Calculated properties

Q: What does HSE06 give for Mo incorporated on the vanadium sublattice (Mo_{V}) in tetragonal Ru₂VSi (P4/mmm, no. 123) (1 out of 8) (remark: doubtful: the cell isn't fully relaxed)?
A: The substitution energy E_sub is 1.10 eV.

Task: estimate the HSE12s result for the (010) facet of wurtzite-derived beryllium silicon nitride (5.7 Å thin film).
Answer: calculated bandgap 5.54 eV

Task: estimate the BEEF-vdW result for Sr substituting for Ca (next to 6 Au and 2 Pd) in Ca6PdAu5 (C2/m) (1 in 18) (remark: doubtful: it includes the strain energy of another functional's geometry).
Answer: substitution energy E_sub 0.14 eV

Task: estimate the r2SCAN result for tetragonal ZnFeTi₄ (P4/mmm, no. 123).
Answer: near-Fermi-level density of states (DOS, window half-width ≈ 0.2 eV) 0.610 states/eV per atom

Q: What does PET-OMAD-S (machine-learned potential) give for LaY5As6 (C2/m)?
A: The compression modulus is 71 GPa.

Task: estimate the LDA result for the (010) surface of CaAgGe2 (P21/m) (4.2 Å film).
Answer: work function 4.26 eV

In the lab, bulk Ca3N2 (α, anti-bixbyite, Ia-3) shows a band gap of 1.55 eV.
Q: What does HSE06 give for the (100) facet of monoclinic Ca₃N₂ (calcium nitride) (C2/m, no. 12) (4.9 Å thin film)?
A: The calculated minimum direct energy gap is 0.971 eV.

Task: estimate the r2SCAN result for orthorhombic Co₃Mo₂Si₄ (Imm2, no. 44).
Answer: near-Fermi-level density of states (DOS, window half-width ≈ 0.2 eV) 0.742 states/eV per atom